{"formula": "BaWN₃ (barium tungsten nitride)", "sg": "P1, triclinic", "case": "neutral nitrogen-site vacancy (site 4 of 6), 30-atom cell, from the pure elements", "xc": "vdW-DF3-opt2", "remark": "doubtful: it includes the strain energy of another functional's geometry", "E_form [eV]": 2.59}
{"formula": "TiVIn intermetallic", "sg": "I4mm, tetragonal", "xc": "DFT-r2SCAN", "atomic volume [Å³/atom]": 17.6}
{"formula": "ilmenite-type MgGeO3", "sg": "R-3", "case": "(10-11) surface, 12.3 Å film", "xc": "MACE-MPA-0 (machine-learned potential)", "E_surf [J m⁻²]": 1.52}
{"formula": "Hf₂CN₄(101̄1) surface", "sg": "P3̄m1, trigonal", "case": "11.3 Å film", "xc": "SevenNet-0 (machine-learned potential)", "E_surf [J m⁻²]": 0.83}
{"formula": "Mg2AgGaSe2S2", "sg": "Fmm2", "xc": "SevenNet-l3i5 (machine-learned potential)", "aggregate shear-wave velocity VS [km/s]": 2.099, "Debye temperature ΘD from the average sound velocity [K]": 242.2}
{"formula": "Ca₂AlGa₃B₄O₁₄", "sg": "R3, rhombohedral", "xc": "SCAN", "remark": "doubtful: it includes the strain energy of another functional's geometry", "formation energy referenced to the R3̄c phases of CaAl₂B₂O₇ and CaGa₂B₂O₇ [meV per atom]": -0.133}
{"formula": "Hf₂Ni₃CuAl₂ intermetallic", "sg": "P3m1, trigonal", "case": "(112̄0) surface, 6.1 Å film", "xc": "HSE12s", "calculated electronic band gap [eV]": 0.00}
{"formula": "ZnAl2Te4", "sg": "P-42m", "xc": "DD-r2SCANH", "calculated largest gap near EF [eV]": 2.639, "calculated energy of the lowest unoccupied state relative to the highest occupied state [eV]": 2.639}
{"formula": "Ba4CaF10", "sg": "I4/m", "case": "(100) surface, 9.5 Å film", "xc": "HISS+SOC", "calculated minimum direct band gap [eV]": 6.462}
{"formula": "SiSn", "sg": "P2/m, monoclinic", "xc": "vdW-DF2", "DOS near EF (about ±0.4 eV) [states/eV per atom]": 0.144}
{"formula": "Ti₂TaRuAl₄ intermetallic", "sg": "Pmm2, orthorhombic", "xc": "DFT-HSE06", "DOS near EF (about ±0.4 eV) [states/eV per atom]": 0.477}
{"formula": "Hf4S7Se", "sg": "Cm", "case": "sheet, 2 layers", "xc": "r2SCAN+rVV10", "energy of cleavage [J m⁻²]": 0.31}
{"formula": "Sr₂Cu₄GeP₃", "sg": "P4̄m2, tetragonal", "case": "arsenic incorporated on the phosphorus sublattice (4-fold site), 1 in 12", "xc": "DFT-PBEsol", "substitution energy E_sub [eV]": 0.03}
{"formula": "Ru₄RhAl₅ intermetallic", "sg": "P4/mmm, tetragonal", "xc": "DFT-PBEsol", "ΔEf [eV per atom]": -0.73}
{"formula": "Cu₄Ni₂SiGeO₁₀", "sg": "Cm, monoclinic", "xc": "PET-OMat-S (machine-learned potential)", "bulk modulus B0 [GPa]": 111}
{"formula": "CrMnCoSi (chromium manganese cobalt silicide)", "sg": "F4̄3m, cubic", "xc": "DFT-r2SCAN", "remark": "doubtful", "ΔEf [eV per atom]": -0.09}
{"formula": "In₂SnSe (indium tin selenide)", "sg": "I4̄2d, tetragonal", "case": "(110) surface, 4.5 Å film", "xc": "DFT-r2SCAN", "electron affinity [eV]": 3.65}
{"formula": "Zr₂PdAl₃ intermetallic", "sg": "P6₃/mmc, hexagonal", "case": "lithium incorporated on the palladium sublattice, 1 in 6", "xc": "DFT-PBEsol", "DOS near EF (about ±0.4 eV) [states/eV per atom]": 0.828}
{"formula": "TiTaSi (titanium tantalum silicide)", "sg": "P31m, trigonal", "case": "germanium incorporated on the silicon sublattice (6-fold site), 1 in 9", "xc": "DFT-PBEsol", "substitution energy E_sub [eV]": 0.42}
{"formula": "Ca₂Cu₂Ga intermetallic", "case": "(100) film, about 8 Å thick, with Mg for the outermost Ca", "xc": "GAM", "WF [eV]": 4.02}
{"formula": "IrZn2Ge", "sg": "P63/mmc", "case": "(0001) surface, 8.2 Å film", "xc": "v2-sregTM", "WF [eV]": 3.93}
{"formula": "SrCa₈Mg₄ intermetallic", "sg": "I4/mmm, tetragonal", "xc": "rMS-RPBEl", "remark": "doubtful: it includes the strain energy of another functional's geometry", "ΔEf [eV per atom]": 0.00}
{"formula": "SrCaSi (strontium calcium silicide)", "sg": "P31m, trigonal", "case": "gallium incorporated on the silicon sublattice (next to 6 Ca and 3 Sr), 1 in 9", "xc": "DFT-HSE06", "remark": "doubtful", "calculated energy of the lowest unoccupied state relative to the highest occupied state [eV]": 0.123}
{"formula": "IrCo₂AgAl₄ intermetallic", "sg": "R3̄m, rhombohedral", "case": "(112̄0) surface, 4.2 Å film", "xc": "DFT-HSE06", "calculated electronic band gap [eV]": 0.00}